Calculated properties

compound	symmetry	theory	remark	result
monoclinic CaCoN₃	C2/m	DFT-r2SCAN	-	stiffness matrix element C46 -2.7 GPa
trigonal LaNb₇O₁₉	P321	DFT-r2SCAN	elastically unstable	stiffness matrix element C11 181 GPa; stiffness matrix element C12 255 GPa; stiffness matrix element C13 91.0 GPa; stiffness matrix element C33 368 GPa; stiffness matrix element C44 71.4 GPa; stiffness matrix element C14 1.0 GPa
La2FeCrO6	P21/c	r2SCAN+U	-	stiffness matrix element C11 317 GPa; stiffness matrix element C12 130 GPa; stiffness matrix element C13 138 GPa; stiffness matrix element C22 264 GPa; stiffness matrix element C23 107 GPa; stiffness matrix element C33 297 GPa
orthorhombic ScIrSi₂	Pnma	DFT-r2SCAN	-	stiffness matrix element C11 330 GPa; stiffness matrix element C12 95.6 GPa; stiffness matrix element C13 61.1 GPa; stiffness matrix element C22 285 GPa; stiffness matrix element C23 82.0 GPa; stiffness matrix element C33 355 GPa
CuMgP2O7	P-1	DFT-r2SCAN	-	stiffness matrix element C11 212 GPa; stiffness matrix element C12 58.9 GPa; stiffness matrix element C13 31.4 GPa; stiffness matrix element C22 230 GPa; stiffness matrix element C23 22.5 GPa; stiffness matrix element C33 84.3 GPa
ScMg8Pt6	R-3	DFT-r2SCAN	-	stiffness matrix element C15 -0.8 GPa
orthorhombic CaLaPd₂	Pmc2₁	DFT-r2SCAN	-	stiffness matrix element C11 88.8 GPa; stiffness matrix element C12 57.1 GPa; stiffness matrix element C13 56.1 GPa; stiffness matrix element C22 93.1 GPa; stiffness matrix element C23 41.7 GPa; stiffness matrix element C33 83.6 GPa
Mg2SeS	I-42d	DFT-r2SCAN	-	stiffness matrix element C11 68.8 GPa; stiffness matrix element C12 47.5 GPa; stiffness matrix element C13 47.5 GPa; stiffness matrix element C33 68.6 GPa; stiffness matrix element C44 29.0 GPa; stiffness matrix element C66 28.7 GPa